DFT results

| Compound | Symmetry | Theory | Maximum site-projected spin moment [Bohr magnetons] |
|---|---|---|---|
| K<sub>2</sub>NiGe<sub>2</sub>O<sub>6</sub> | C222<sub>1</sub>, No. 20 | r²SCAN | 1.650 |